Computed values

Within r²SCAN, Sr4Sn4O11 (Pm) is found to have an elastic constant (C11) of 251 GPa, an elastic constant (C12) of 86.3 GPa, an elastic constant (C13) of 91.9 GPa, an elastic constant (C22) of 202 GPa, an elastic constant (C23) of 69.2 GPa and an elastic constant (C33) of 243 GPa. Within r²SCAN, CaAg2MgF6 (P2_1/c, No. 14) is found to have an elastic constant (C44) of 26.1 GPa, an elastic constant (C55) of 21.9 GPa, an elastic constant (C66) of 32.6 GPa, an elastic constant (C15) of 0.9 GPa, an elastic constant (C25) of 3.6 GPa and an elastic constant (C35) of -5.2 GPa. Sc6As3P2S (C2/m) was studied in r²SCAN, where its elastic constant (C11) equals 213 GPa, its elastic constant (C12) equals 39.4 GPa, its elastic constant (C13) equals 41.6 GPa, its elastic constant (C22) equals 183 GPa, its elastic constant (C23) equals 69.9 GPa and its elastic constant (C33) equals 180 GPa. Within r²SCAN, Ti3NiIr2InAl2 (Amm2, No. 38) is found to have an elastic constant (C44) of 82.8 GPa, an elastic constant (C55) of 95.7 GPa and an elastic constant (C66) of 106 GPa. Within r²SCAN, SrMgPtGa2 (Imm2, No. 44) is found to have an elastic constant (C11) of 91.4 GPa, an elastic constant (C12) of 39.8 GPa, an elastic constant (C13) of 49.8 GPa, an elastic constant (C22) of 99.1 GPa, an elastic constant (C23) of 65.9 GPa and an elastic constant (C33) of 99.5 GPa. Sr2Au4Ga3Al (P-4m2, No. 115) was studied in r²SCAN, where its elastic constant (C11) equals 125 GPa, its elastic constant (C12) equals 36.5 GPa, its elastic constant (C13) equals 70.0 GPa, its elastic constant (C33) equals 112 GPa, its elastic constant (C44) equals 32.5 GPa and its elastic constant (C66) equals 18.5 GPa. ordered Ba0.8Ca0.2Mg (P4/mmm, No. 123) was studied in r²SCAN, where its elastic constant (C11) equals 25.5 GPa, its elastic constant (C12) equals 13.8 GPa, its elastic constant (C13) equals 13.9 GPa, its elastic constant (C33) equals 27.3 GPa, its elastic constant (C44) equals 17.6 GPa and its elastic constant (C66) equals 19.9 GPa. Within r²SCAN, MgCu2Si (Cmcm, No. 63) is found to have an elastic constant (C11) of 163 GPa, an elastic constant (C12) of 75.8 GPa, an elastic constant (C13) of 41.5 GPa, an elastic constant (C22) of 149 GPa, an elastic constant (C23) of 48.2 GPa and an elastic constant (C33) of 177 GPa. LaCoAsO6 (C2, No. 5) was studied in r²SCAN+U, where its elastic constant (C44) equals 57.6 GPa, its elastic constant (C55) equals 61.4 GPa, its elastic constant (C66) equals 79.8 GPa, its elastic constant (C15) equals 31.2 GPa, its elastic constant (C25) equals -31.7 GPa and its elastic constant (C35) equals 2.4 GPa. Within r²SCAN, Y2Au3Ga (Pmm2) is found to have an elastic constant (C11) of 109 GPa, an elastic constant (C12) of 59.0 GPa, an elastic constant (C13) of 58.4 GPa, an elastic constant (C22) of 186 GPa, an elastic constant (C23) of 117 GPa and an elastic constant (C33) of 187 GPa. Within r²SCAN+rVV10, C10H12BrNO3S (P21) is found to have an elastic constant (C11) of 15.2 GPa, an elastic constant (C12) of 8.2 GPa, an elastic constant (C13) of 9.0 GPa, an elastic constant (C22) of 19.3 GPa, an elastic constant (C23) of 11.5 GPa and an elastic constant (C33) of 16.4 GPa. Within r²SCAN, LaAg2BiS4 (P2/m, No. 10) is found to have an elastic constant (C44) of 16.9 GPa, an elastic constant (C55) of 12.9 GPa, an elastic constant (C66) of 15.0 GPa, an elastic constant (C15) of 2.6 GPa, an elastic constant (C25) of -7.0 GPa and an elastic constant (C35) of -5.7 GPa. Within r²SCAN, Cs2GeP4O13 (P-1, No. 2) is found to have an elastic constant (C24) of 1.6 GPa, an elastic constant (C25) of 2.6 GPa, an elastic constant (C26) of -11.6 GPa, an elastic constant (C34) of 4.7 GPa, an elastic constant (C35) of 0.9 GPa and an elastic constant (C36) of -0.6 GPa. Ca2Ag4InSn3 (P-4m2, No. 115) was studied in r²SCAN, where its elastic constant (C11) equals 68.6 GPa, its elastic constant (C12) equals 43.4 GPa, its elastic constant (C13) equals 58.5 GPa, its elastic constant (C33) equals 88.5 GPa, its elastic constant (C44) equals 17.4 GPa and its elastic constant (C66) equals 24.4 GPa. C5H5BrN2 (P2_1/c, No. 14) was studied in r²SCAN+rVV10, where its elastic constant (C44) equals 7.9 GPa, its elastic constant (C55) equals 8.2 GPa, its elastic constant (C66) equals 1.6 GPa, its elastic constant (C15) equals -5.0 GPa, its elastic constant (C25) equals 1.4 GPa and its elastic constant (C35) equals 1.3 GPa. Within r²SCAN+rVV10, K2C4O2S2·2H2O (P2_1/c, No. 14) is found to have an elastic constant (C11) of 37.1 GPa, an elastic constant (C12) of 14.8 GPa, an elastic constant (C13) of 11.7 GPa, an elastic constant (C22) of 24.7 GPa, an elastic constant (C23) of 12.9 GPa and an elastic constant (C33) of 24.8 GPa.